| Formula | Symmetry | Case | Functional | Result |
|---|---|---|---|---|
| NaCaLaF6 | P3 | -1% biaxial strain in the (0001) plane | DFT-LDA | strain energy 1.422 meV per atom; average in-plane stress (σxx + σyy)/2 (tensile > 0) -1.401 GPa |
| alpha-AgGaO2 | R-3m, no. 166 | under uniaxial strain of +2% in the [11-20] direction | PET-OMAD-S (machine-learned potential) | strain energy 2.693 meV per atom; uniaxial stress (tension positive) 3.566 GPa |